First-principles data

According to HSEsol, TlCu4S3 (P4/mmm) has a ρ of 6.79 g/cm^3 and a ΔE vs. competing phases of 13 meV per atom. At the DFT (r2SCAN) level, BaMnNH (P4/nmm) shows a ρ of 5.51 g/cm^3, a ΔE vs. competing phases of 89 meV per atom and a cohesive energy of the solid of 3.67 eV atom⁻¹. At the DFT (PBE) level, RbGa$_3$ (I$\bar{4}$m2) shows a ρ of 4.70 g/cm^3, a ΔE vs. competing phases of -36 meV per atom and a cohesive energy of the solid of 2.32 eV atom⁻¹. At the DFT (PBE) level, K$_2$CuBi (Cmcm) shows a ρ of 4.13 g/cm^3, a ΔE vs. competing phases of 53 meV per atom and a cohesive energy of the solid of 2.18 eV atom⁻¹. According to r2SCAN+rVV10, NbF4 (Immm) has a ρ of 4.19 g/cm^3, a ΔE vs. competing phases of 92 meV per atom and a cohesive energy of the solid of 5.24 eV atom⁻¹. In experiments on NbF4 (I4/mmm), the density is 4.01 g/cm³ (powder, directly observed density). At the DFT (PBE) level, LuScO$_3$ (R$\bar{3}$) shows a ρ of 6.91 g/cm^3, a ΔE vs. competing phases of 50 meV per atom and a cohesive energy of the solid of 7.02 eV atom⁻¹. According to DFT (r2SCAN), CsAu (Cmcm) has a ρ of 6.82 g/cm^3, a ΔE vs. competing phases of -30 meV per atom and a cohesive energy of the solid of 2.42 eV atom⁻¹. When CsAu (CsCl type, Pm-3m) is measured, the density is 7.065 g/cm³. At the r2SCAN+rVV10 level, Ta$_2$NiOsSe (P4/nmm) shows a ρ of 14.07 g/cm^3, a ΔE vs. competing phases of 155 meV per atom, a cohesive energy of the solid of 6.96 eV atom⁻¹ and a DOS at E$_F$ of 0.68 per eV per atom. At the r2SCAN+rVV10 level, BaZnBi$_2$ (I4/mmm) shows a ρ of 8.15 g/cm^3, a ΔE vs. competing phases of 1 meV per atom, a cohesive energy of the solid of 2.87 eV atom⁻¹ and a DOS at E$_F$ of 0.14 per eV per atom. In experiments on it, the density is 7.98 g/cm³ (SrZnBi2 type, single crystal, X-ray density, X-ray diffraction). According to DFT (r2SCAN), ScSe (P63/mmc) has a ρ of 4.98 g/cm^3, a ΔE vs. competing phases of 26 meV per atom, a cohesive energy of the solid of 5.09 eV atom⁻¹ and a DOS at E$_F$ of 0.58 per eV per atom. According to DFT (r2SCAN), Na2NpO4 (Cmmm) has a ρ of 5.17 g/cm^3, a ΔE vs. competing phases of 51 meV per atom and a cohesive energy of the solid of 5.18 eV atom⁻¹. According to r2SCAN+U, Zn$_4$FeScO$_7$ (P3m1) has a ρ of 5.20 g/cm^3 and a ΔE vs. competing phases of 20 meV per atom.